When a neutral Fe vacancy (site 1 of 5) in Fe7Co [Pmmm] (32-atom cell) is calculated with r2SCAN, the electronic DOS in a window of about ±0.4 eV centered on the Fermi energy is 0.560 states/eV per atom, the spin polarization ratio near the Fermi energy is -53.05 % and the maximum spin magnetic moment on a single atom is 2.968 μB.